First-principles data

Q: What does DFT-r2SCAN give for LiTiNbO5 (Cmc2_1)?
A: The shear modulus is 60 GPa and the Young's modulus is 157 GPa.

Q: What does r2SCAN+rVV10 give for CsRbMgCd2Te4 (Ima2)?
A: The shear modulus is 10 GPa and the Young's modulus is 25 GPa.

Q: What does DFT-r2SCAN give for TlIn2Se4 (Fd-3m)?
A: The shear modulus is 10 GPa and the Young's modulus is 28 GPa.

Task: estimate the DFT-r2SCAN result for ZnBe31O32 (I-4m2).
Answer: shear modulus 157 GPa and Young's modulus 380 GPa